Simulation summary

According to PBE, cubic Rb₂GeBr₆ in Fm3̄m, no. 225 has a ρ_calc of 3.81 g/cm^3, a formation energy with respect to competing phases of 41 meV atom⁻¹ and an energy of cohesion of 2.60 eV/atom.